Calculated properties

low-density amorphous InGaZnO4 (5.53 g/cm³), Ga atom (with a share of the trapped electrons; neighbours O at 1.85, 1.86 and 1.88 Å; nearest metal In at 2.69 Å; 1.16 Å from the defect) at an O vacancy (charge 0; the missing O was bonded to 2 In and 1 Ga; nearest metals Ga at 1.2 Å, In at 1.8 Å, In at 2.6 Å, Ga at 3.3 Å and Zn at 3.6 Å); r2SCAN (remark: a learned potential made the glass); gain of s electrons in the atom's sphere (relative to the same atom without the defect): 0.06
heavily doped Si (Fd-3m) with Ga substituting for 0.781% of the host atoms (3.9×10²⁰ cm⁻³), periodically repeated neutral dopants, lattice constants fixed at the undoped r2SCAN values, no SOC; TASK on r2SCAN geometries (remark: not checked against measurements); dopant scattering potential for holes (rms matrix element times cell volume, between states 0.50 Å⁻¹ apart and 0.23 eV from the band edge): 50 eV Å³
hydroxylated monoclinic-phase HfO2 (-111), OH site density 2.3 per nm² terminal plus 2.3 per nm² bridging, reaction O-SiMe2(NMe2)* + H2O → O-SiMe2(OH)* + HNMe2 (co-reactant's ligand exchange; following O-H* + SiMe2(NMe2)2 → O-SiMe2(NMe2)* + HNMe2; the grafted Si is bonded to one O of the surface), A = 1.31 nm² per surface cell; r2SCAN+rVV10; Bader charge of the reacting Hf atom at the transition state: 2.71 e; Bader charge of the reacting Si atom at the transition state: 3.10 e; Bader charge of the reacting N atom at the transition state: -1.36 e
WCl4(OH)⁻(g) → WCl3(OH)(g) + Cl⁻(g); ωB97M-V//ωB97X-D3(BJ) (remark: not checked against measurements); dissociation energy at 0 K: 2.78 eV
N-for-O substitution in amorphous In-Zn oxide with 5 In to every 1 Zn, O site, d(In–O) = 2.04, 2.07, 2.11 Å in the defect-free cell; r2SCAN (remark: a learned potential made the glass; not checked against measurements, and a related check on crystals missed; a single hole may be bound too weakly; one site in one model); effective correlation energy U: 0.27 eV
reaction 13/2 RhSi(s) + Rh(acac)(CO)2(g) → 3/2 Rh5Si3(s) + 2 SiO2(s) + 21/4 C(s) + 7/4 CH4(g), acac: acetylacetonate; rev-vdW-DF2 (remark: this method missed its lab check, putting depositions too far uphill); electronic reaction energy: -10.67 eV; reaction free energy with each gas at 1 bar (200 °C): -10.49 eV; reaction free energy with each gas at 1 bar (300 °C): -10.44 eV; reaction free energy with each gas at 1 bar (400 °C): -10.39 eV
Rh(C2H5) adsorbed on the Al/Rh termination of RhAl(110); rev-vdW-DF2; net Bader charge on the adsorbate: -0.79 e; work function change on adsorption (one adsorbate per 1.01 nm²): -0.67 eV; highest harmonic wavenumber of the adsorbate: 3083 cm-1
the Σ9 (771)/(-5-57)[1-10] asymmetric tilt grain boundary in rock-salt TiN; PBEsol + Landauer transport (remark: the same calculation in r2SCAN missed its lab check on pure metals' clean boundaries; a lower structure may exist); specific resistance: 1.37 fΩ m²; mean electron reflection probability (incident from the (771) grain): 63.2 %; mean electron reflection probability (incident from the (-5-57) grain): 64.5 %; Landauer conductance per area: 0.4646 ×10¹⁵ S/m²
amorphous phase of In-Ga-Zn-O with 2:1:1 cation stoichiometry, O atom (neighbours Ga at 1.90 Å (which has 5 O), In at 2.05 Å (4 O), In at 2.20 Å (5 O), In at 2.38 Å (7 O); 2.59 Å from the defect) at an O vacancy holding one H (charge +1; as H on metal; the missing O was bonded to 3 In and 1 Zn; nearest metals Zn at 1.9 Å, In at 2.2 Å, In at 2.4 Å, In at 2.6 Å and In at 3.5 Å); r2SCAN (remark: such values missed their lab check; a learned potential made the glass); quadrupole coupling C_Q of ¹⁷O: 3.15 MHz; field-gradient asymmetry η: 0.40
single H adatom on bare rutile TiO2(110); PBEsol (remark: not checked against measurements; depends on the slab's thickness); adsorption energy from the free atom (negative if bound): -2.796 eV
intermediate in the aqueous cleavage of the Si-Si bond of SiH-Si at a corner of a ten-atom cage cut from silicon and capped with H, as on a (111) face (a cluster model of silicon) by OH⁻, 3 further explicit waters, etchant at 1 mol/L, direct path with no adduct; at this point: with the bond broken and a new group on the center; B3LYP-D4/C-PCM; Si-Si distance (bond to the leaving group): 2.933 Å; Si-O distance (new bond): 1.739 Å; angle between the new bond and the bond to the leaving group: 173 degrees
surface reaction cyclo[CH(O)CH2CHCHCHCHCH2CH](ads) → cyclo[C(O)CH2CHCHCHCHCH2CH](ads) + H(ads) on Cu(111); harmonic transition-state theory on optB88-vdW//rev-vdW-DF2 (remark: the same calculation in rev-vdW-DF2 missed its lab check on barriers); log10 of the forward rate constant in s⁻¹ (200 °C): 6.6; log10 of the forward rate constant in s⁻¹ (300 °C): 7.9; log10 of the forward rate constant in s⁻¹ (400 °C): 8.9; log10 of the backward rate constant in s⁻¹ (300 °C, per site at unit coverages): 3.6
gaseous GaMeI2, name: diiodo(methyl)gallium; PBE0-D3(BJ)//ωB97X-D3(BJ) (remark: not checked against measurements); adiabatic ionization energy: 8.84 eV; adiabatic electron affinity: 1.46 eV
dissociative attachment process e + CFClI → I + CFCl⁻ in the gas phase; CCSD(T)//ωB97X-D3(BJ) (remark: not checked against measurements); thermochemical threshold energy at 0 K: 0.15 eV
bare NiAl (110) substrate, surface Al atom (bonded to 6 Ni and 4 Al, and to F of the adsorbate; 0.1 Å above the adsorbate-free surface's top heavy atom) beside intact adsorbed SiMe3F, at a coverage of 1.08/nm²; r2SCAN ΔSCF on r2SCAN+rVV10 geometries (remark: its lab check passed, but had no case like this); core-level Al 2p3/2 binding-energy shift (relative to the substrate's own line): 0.43 eV; initial-state part of the Al 2p3/2 shift (relative to the substrate's own line): 0.61 eV; final-state (screening) part of the Al 2p3/2 shift (relative to the substrate's own line): -0.18 eV
cleavage of adsorbed C2H6 into 2 surface-bound CH3 fragments on the silicon-terminated (011) surface of PtSi (unit cell with b < a < c); harmonic transition-state theory on optB88-vdW//rev-vdW-DF2 (remark: the same calculation in rev-vdW-DF2 missed its lab check on barriers); log10 of the forward rate constant in s⁻¹ (200 °C): -7.6; log10 of the forward rate constant in s⁻¹ (300 °C): -4.1; log10 of the forward rate constant in s⁻¹ (400 °C): -1.6; log10 of the backward rate constant in s⁻¹ (300 °C, per site at unit coverages): -17.0; log10 of the reaction probability per collision from the gas (300 °C): -15.4
ZrHg3 (Pm-3m), structure optimized with r2SCAN; PBEsol (remark: the lattice has imaginary phonons at 295 K in one or more functionals); product ρλ of resistivity and mean free path (constant mean free path): 11.4 ×10⁻¹⁶ Ω m²
process e⁻ + RuH(PF3)2 → RuH(PF3) + PF3⁻ (dissociative attachment, gas phase); r2SCAN-D4//ωB97X-D3(BJ) (remark: not checked against measurements); thermochemical threshold energy at 0 K: 2.02 eV
first saddle point along the path for aqueous-phase Si–N cleavage by HF2⁻ in a Si(NH2)2F–NHSiH3 cluster representing silicon nitride, 4 further explicit waters, etchant at 1 mol/L, associative path; at this point: Si-F forms and H transfer; ωB97M-V/SMD//B3LYP-D4; Si-N Wiberg bond order (bond to the leaving group): 0.78; intrinsic atomic orbital charge on the central Si: 1.85 e; intrinsic atomic orbital charge on the leaving N: -1.19 e; Si-F Wiberg bond order (forming bond): 0.11
Al(CH3CH(CH2)CH3)F surface species on Al3Ti(110) cut so that Al forms the outermost layer; rev-vdW-DF2; net Bader charge on the adsorbate: -0.58 e; work function change on adsorption (one adsorbate per 1.4 nm²): -0.08 eV; highest harmonic wavenumber of the adsorbate: 3002 cm-1
wurtzite-type Al0.75Sc0.25N with lanthanum substituted on 8.33% of the cation sites, (0001) film, -1% epitaxial strain, one Al32Sc12La4N48 SQS supercell; r2SCAN (remark: the same calculation in r2SCAN+rVV10 missed its lab check); optical permittivity perpendicular to c: 5.25; optical permittivity along c: 5.39
Ru(0001), with a quarter layer of O in hcp hollows (2×2), C atom (bonded to H, C and N; C-C 1.36 Å, C-N 1.37 Å) of intact adsorbed imidazole, coverage 0.99 per nm²; r2SCAN on r2SCAN+rVV10 geometries; Bader charge of C (ground state): 0.24 e
antipolar orthorhombic (Pbca) Hf0.5Zr0.5O2 with Gd on 3.12% of the cation sites, Ga on 3.12% of the cation sites and compensating vacancies on 1.56% of the O sites, stress-free, one quasi-random Hf15Zr15GdGaO63 cell; r2SCAN (remark: not checked against measurements; 4f levels left out); computed band gap (counting any defect levels): 4.27 eV
amorphous Si3N4 with 4.3 NH2 and 4.3 NH per 100 Å² of surface, reaction [C2H3O2]* + WF6 → F* + [C2H3O2]WF5 at a full inhibitor layer of acetic acid (bound by AcOH + NH2* → C2H3O2* + NH3; 4.3 per nm²), A = 1.16 nm² per cell; r2SCAN+rVV10 (remark: not checked against measurements; a higher saddle may lie on the way; from a constrained structure, not a true saddle; its edge-sharing tetrahedra may be unusually reactive; one patch of a glass that a learned potential made; the slab has a lower form); transition-state energy (relative to the separated reactants): 0.87 eV; activation barrier (from the adsorbed state): 1.38 eV